r2SCAN+rVV10 predicts that the (100) surface plane of GaNi$_7$P$_2$ in I4/mmm (t$_{film}$ = 3.6 Å) has a density of electronic states g(E) within roughly 0.2 eV on either side of the Fermi level of 0.852 states/eV per atom. HISS predicts that the (100) surface plane of In$_3$Ag$_2$ in C2/m (t$_{film}$ = 4.5 Å) (remark: doubtful) has a density of electronic states g(E) within roughly 0.2 eV on either side of the Fermi level of 0.338 states/eV per atom. DFT-r2SCAN gives YNiIn in P-62m (remark: doubtful) a density of electronic states g(E) within roughly 0.2 eV on either side of the Fermi level of 0.715 states/eV per atom. DFT-r2SCAN gives a (101)-cut slab of ZnRh$_5$ (~10 Å thick ({331} of the parent cubic lattice), outermost Rh replaced by Co) a density of electronic states g(E) within roughly 0.2 eV on either side of the Fermi level of 1.066 states/eV per atom, a DOS spin polarization near E$_F$ of -5.12 % and a largest atomic spin magnetic moment of 2.257 Bohr magnetons. r2SCAN+D3(BJ) gives the (110) surface plane of Pt$_4$Rh$_4$Mo in I4/mmm (t$_{film}$ = 11.5 Å) a density of electronic states g(E) within roughly 0.2 eV on either side of the Fermi level of 0.987 states/eV per atom. r2SCAN+rVV10 gives the (10-10) surface of MgLaNi2As2 in P-3m1 (10.7 Å film) a density of electronic states g(E) within roughly 0.2 eV on either side of the Fermi level of 0.504 states/eV per atom. GAM gives the (10$\bar{1}$0) surface plane of Ga$_4$PtRu$_3$ in R$\bar{3}$m (t$_{film}$ = 6.1 Å) a density of electronic states g(E) within roughly 0.2 eV on either side of the Fermi level of 0.865 states/eV per atom. DFT-PBEsol gives the (100) surface of BaAu2BiSb in P4/nmm (4.9 Å film) a density of electronic states g(E) within roughly 0.2 eV on either side of the Fermi level of 0.282 states/eV per atom. DFT-PBEsol predicts that NbZr$_2$HfN$_4$ in R$\bar{3}$m has a density of electronic states g(E) within roughly 0.2 eV on either side of the Fermi level of 0.355 states/eV per atom, a Hill shear modulus of 165.8 GPa, a modulus of elasticity (Hill average) of 417.1 GPa, an elastic modulus C$_{11}$ of 493.4 GPa, an elastic modulus C$_{12}$ of 155.5 GPa and an elastic modulus C$_{13}$ of 209.0 GPa. DFT-HSE06 gives the (10$\bar{1}$0) surface plane of Sn$_2$Ga$_3$RhY$_3$ in P$\bar{6}$2m (t$_{film}$ = 18.6 Å) a density of electronic states g(E) within roughly 0.2 eV on either side of the Fermi level of 0.288 states/eV per atom. DFT-r2SCAN gives the (001) surface plane of PtCaBa in P4/nmm (t$_{film}$ = 16.1 Å) a density of electronic states g(E) within roughly 0.2 eV on either side of the Fermi level of 0.388 states/eV per atom. WC gives the (0001) surface plane of Pt$_2$Te in P6$_3$/mmc (t$_{film}$ = 17.4 Å) a density of electronic states g(E) within roughly 0.2 eV on either side of the Fermi level of 0.399 states/eV per atom. DFT-r2SCAN predicts that the (110) surface plane of FeVTi$_2$ in P4/mmm (t$_{film}$ = 6.2 Å) (remark: doubtful) has a density of electronic states g(E) within roughly 0.2 eV on either side of the Fermi level of 0.752 states/eV per atom, a DOS spin polarization near E$_F$ of -9.83 % and a largest atomic spin magnetic moment of 2.426 Bohr magnetons. MS-B86bl gives the (010) surface plane of Zr$_8$CN$_2$ in C2/m (t$_{film}$ = 3.8 Å) a density of electronic states g(E) within roughly 0.2 eV on either side of the Fermi level of 1.306 states/eV per atom. DFT (LDA) gives the (100) surface plane of Rb$_3$O$_4$F in I4/mmm (t$_{film}$ = 10.1 Å) a density of electronic states g(E) within roughly 0.2 eV on either side of the Fermi level of 1.438 states/eV per atom. DFT-HSE06 gives Mo$_5$NbTa$_2$ in I4/mmm a density of electronic states g(E) within roughly 0.2 eV on either side of the Fermi level of 0.436 states/eV per atom.